{"compound": "BaSr2Au3Zn6Ga3", "space_group": "Fmm2, No. 42", "method": "HSE06", "remark": "doubtful: it includes the strain energy of another functional's geometry", "energy of mixing ΔE_mix (reference states: BaAuZn2Ga and SrAuZn2Ga, both in space group I4mm) [meV per atom]": 0.817}